Computed values

hcp Tb; r2SCAN meta-GGA; mean Bader charge on terbium atoms: 0.00 e
ordered La3PTe0.5S1.5 (C2/m); HSE06 hybrid DFT; calculated band gap E_g: 0.00 eV
Sr2Pd3ZnGe4 (P-4m2); r2SCAN meta-GGA; germanium 4p occupation number per atom: 3.2; band center ε_4p − E_F of occupied Ge states: -2.85 eV
RbSmGeSe4 (P212121); r2SCAN+rVV10; electron effective mass along b: 0.44 m₀; conduction-band effective mass along a: 2.0 m₀; effective mass of electrons along the crystallographic c axis: 12 m₀
TiO(SeO4) (C2/c); r2SCAN meta-GGA; stiffness matrix element C11: 126 GPa; stiffness matrix element C12: 51.9 GPa; stiffness matrix element C13: 32.7 GPa; stiffness matrix element C22: 144 GPa; stiffness matrix element C23: 50.8 GPa; stiffness matrix element C33: 130 GPa
Li3WO4 (P-1); r2SCAN+U shifted to the HSE06 gap; n(0): 2.24; electronic dielectric constant: 5.00; index of refraction at 589 nm: 2.48; double refraction at long wavelengths: 0.522; double refraction for 589 nm light: 0.868; optical absorption edge at 1 μm⁻¹ (direct transitions only): 2.12 eV
HfMn5Al7 (Imm2); r2SCAN meta-GGA; volume per atom: 14.7 Å³ per atom
Ti4Nb3Sn (P4/mmm); r2SCAN meta-GGA; unscreened Drude plasma frequency ħω_p: 3.08 eV; smallest eigenvalue of the unscreened plasma frequency tensor: 2.62 eV; first (lowest) plasmon energy: 18.47 eV; localised surface plasmon Q factor (−ε_1/ε_2) for 633 nm light: 0.20; opaque-surface solar absorptance α_sol: 38 %; VLT (10 nm film): 24 %